Simulation summary

Calculations on Li7NbO6 (R3) with DFT (r2SCAN) yield a density of 3.07 g/cm³, an energy above competing phases of 40 meV/atom and a cohesive energy of 4.77 eV/atom.

Calculations on InGe2SbTe5 (P3m1) with r2SCAN+rVV10 yield a density of 6.33 g/cm³, an energy above competing phases of 48 meV/atom, a cohesive energy of 3.04 eV/atom and a states at Fermi level of 0.33 per eV per atom. When InGe2SbTe5 (trigonal, P-3m1) is measured, the density is 6.4356 g/cm³ (X-ray density from lattice parameters).

With r2SCAN+D4, we obtain for BiTe (P-3m1, trigonal) a density of 7.91 g/cm³, an energy above competing phases of 3 meV/atom and a states at Fermi level of 0.02 per eV per atom. In the lab, BiTe (P-3m1) shows a density of 8.16 g/cm³ (tsumoite, measured specific gravity).

With DFT (r2SCAN), we obtain for Ni2Si3 (Pnma, orthorhombic) a density of 5.18 g/cm³, an energy above competing phases of 152 meV/atom, a cohesive energy of 4.91 eV/atom and a states at Fermi level of 0.16 per eV per atom.

Calculations on Sn2AuCo (P-3m1, trigonal) with r2SCAN+rVV10 yield a density of 10.73 g/cm³, an energy above competing phases of 22 meV/atom, a cohesive energy of 3.99 eV/atom and a states at Fermi level of 0.47 per eV per atom.

Calculations on AlTcZr2 (Fm-3m, cubic) with DFT (r2SCAN) yield a density of 6.87 g/cm³, an energy above competing phases of 92 meV/atom, a cohesive energy of 5.73 eV/atom and a states at Fermi level of 0.49 per eV per atom.

With DFT (r2SCAN), we obtain for Mn2LaSr3O8 (Amm2, orthorhombic) a density of 5.76 g/cm³, an energy above competing phases of -12 meV/atom, a cohesive energy of 5.67 eV/atom and a states at Fermi level of 0.06 per eV per atom.

Calculations on GaIn2BiS6 (P21/m, monoclinic) with r2SCAN+rVV10 yield a density of 5.00 g/cm³, an energy above competing phases of -3 meV/atom and a cohesive energy of 3.63 eV/atom.

With DFT (r2SCAN), we obtain for TiNbSi (Fmmm) a density of 5.89 g/cm³, an energy above competing phases of 31 meV/atom, a cohesive energy of 5.95 eV/atom and a states at Fermi level of 0.64 per eV per atom.

Calculations on Li4CrO5 (C2/c) with r2SCAN+rVV10 yield a density of 2.86 g/cm³, an energy above competing phases of 10 meV/atom and a cohesive energy of 4.55 eV/atom.

With DFT (r2SCAN), we obtain for GaZn2Mo3N (Fd-3m, cubic) a density of 9.28 g/cm³, a cohesive energy of 4.13 eV/atom and a states at Fermi level of 0.246 per eV per atom.

Calculations on Mg2SrAs2 (P-3m1, trigonal) with r2SCAN+rVV10 yield a density of 3.83 g/cm³, an energy above competing phases of -130 meV/atom and a cohesive energy of 3.50 eV/atom.

With r2SCAN+U, we obtain for MgGeO3 ilmenite a density of 4.96 g/cm³ and an energy above competing phases of 9 meV/atom. In the lab, it shows a density of 4.97 g/cm³ (ilmenite).

With DFT (r2SCAN), we obtain for ScYS2 (R-3m, rhombohedral) a density of 4.24 g/cm³, an energy above competing phases of 21 meV/atom, a cohesive energy of 5.69 eV/atom and a states at Fermi level of 0.49 per eV per atom.

Calculations on ZrTl2Te3 (P21/m, monoclinic) with r2SCAN+rVV10 yield a density of 7.39 g/cm³, an energy above competing phases of -5 meV/atom and a cohesive energy of 3.75 eV/atom.

With DFT (r2SCAN), we obtain for IrYbSb (Pnma, orthorhombic) a density of 12.82 g/cm³, an energy above competing phases of -18 meV/atom, a cohesive energy of 4.77 eV/atom and a states at Fermi level of 1.48 per eV per atom.

With r2SCANh, we obtain for Ga5CuO8 (F-43m, cubic) a density of 6.29 g/cm³ and an energy above competing phases of 83 meV/atom.

With DFT (LDA), we obtain for Ca2Pd2Al (C2/c) a density of 5.23 g/cm³, an energy above competing phases of -33 meV/atom and a states at Fermi level of 0.34 per eV per atom.

With DFT (r2SCAN), we obtain for Zn2CaSb2 (P-3m1, trigonal) a density of 5.40 g/cm³, an energy above competing phases of -43 meV/atom and a cohesive energy of 2.59 eV/atom.

Calculations on Li2HfSe2S (Immm) with r2SCAN+rVV10 yield a density of 5.55 g/cm³, an energy above competing phases of 32 meV/atom and a cohesive energy of 4.64 eV/atom.

Calculations on Bi2MgTe4 (R-3m) with r2SCAN+rVV10 yield a density of 6.92 g/cm³, an energy above competing phases of 12 meV/atom and a cohesive energy of 2.87 eV/atom.

Calculations on Zr2CBi (P63/mmc, hexagonal) (ISPIN = 1) with DFT (r2SCAN) yield a density of 8.89 g/cm³, a cohesive energy of 6.07 eV/atom and a states at Fermi level of 0.454 per eV per atom.

Calculations on Föppl-structure Li2O2 with r2SCAN+rVV10 yield a density of 2.42 g/cm³, an energy above competing phases of -45 meV/atom and a cohesive energy of 3.80 eV/atom. When it is measured, the density is 2.31 g/cm³.

With DFT (r2SCAN), we obtain for ZnSmGe (P63/mmc, hexagonal) a density of 7.60 g/cm³, an energy above competing phases of -84 meV/atom and a states at Fermi level of 0.23 per eV per atom.